Calculated properties

We ran DFT (PBEsol) on Fe2Pt3AuNi2 [Pmm2, no. 25] and found that its formation energy is -0.08 eV/atom.
When ScAg2Al [Fm-3m, no. 225] is calculated with WC, the formation energy is -0.39 eV/atom.
We ran DFT (PBEsol) on ScMnNi2P2 [Pmn2_1, no. 31] and found that its formation energy is -0.91 eV/atom.
We ran MACE-MPA-0 (machine-learned potential) on MgTiS3 [Cm] and found that its formation energy is -1.23 eV/atom.
We ran DFT (PBEsol) on TiSiO4 [Cmmm, no. 65] and found that its formation energy is -2.93 eV/atom.
When Y3GaC [Pm-3m, no. 221] is calculated with DFT (PBE), the formation energy is -0.53 eV/atom.
When W3MoSe2Te6 [Pm, no. 6] is calculated with rVV10 (remark: doubtful: it includes the strain energy of another functional's geometry), the formation energy is -0.10 eV/atom.
When Cs2FeCdSi6N6 [Fm-3m] is calculated with DFT (LDA), the formation energy is 0.30 eV/atom.
When Mg2YNbO6 [Cc] is calculated with TPSS (remark: doubtful: it includes the strain energy of another functional's geometry), the formation energy is -2.91 eV/atom.
We ran DFT (PBE) on Ga2Al [I4/mmm] and found that its formation energy is 0.04 eV/atom.
When Li2Ge5 [P4/mbm, no. 127] is calculated with AM05, the formation energy is -0.10 eV/atom.
When InGaPAs [Cm, no. 8] is calculated with DFT (PBE) (remark: doubtful: it includes the strain energy of another functional's geometry), the formation energy is -0.26 eV/atom.